DFT results

- amorphous LuTaO<sub>4</sub>/GaN interface: r2SCAN with hybrid band edges (remark: a learned potential made the glass; this method failed a lab check: barrier for electrons) conduction band offset (insulator minus the semiconductor) 1.678 eV
- Fe2P-structured Pd<sub>2</sub>Si(11−21) covered by Pt(001): r2SCAN+rVV10 (remark: this method failed its lab check) interface separation energy 3.95 J/m2, min(W<sub>sep</sub>, 2γ_metal) 3.95 J/m2, equilibrium contact angle 55 degrees